Calculated properties

- the aqueous cleavage of the Si-C bond of SiF3-C≡CH (a cluster model of a low-k film, as made or after a plasma) by water, 3 further explicit waters, in pure water, associative path: LC-ωPBE-D3(BJ)/SMD//B3LYP-D4 (remark: this method missed its lab check; in ωB97M-V/SMD it lies below a neighboring minimum, so is no barrier from that side) Gibbs free energy of the second transition state (H transfer) relative to the separated reactants at 25 °C -3.0 kJ/mol